Computed values

formula	system	method	remark	Bader atomic charge of H [e]
V_OH defect (one H inside an O vacancy) in a-In-W-Zn-O with In:W:Zn = 3:1:2	charge 0, with H bonded to In at 1.85 Å, In at 2.07 Å, and 2.55 Å from the nearest O	r²SCAN	a learned potential made the glass	-0.45